DFT results

formula  case  method  remark  d(Mg-N) of the new bond, product [angstrom]
H-terminated AlN(0001) apart from the reaction site  reaction Mg(C5H5)2(g) + NH2* → NH(MgC5H5)* + C5H6(g) (exchange with a surface group; the two bonds swap partners) at a surface Al atom, 0.75 ML H coverage, H on an adjacent Al, 1.00 nm² surface cell  r2SCAN+rVV10  the surface rearranged as it relaxed  2.04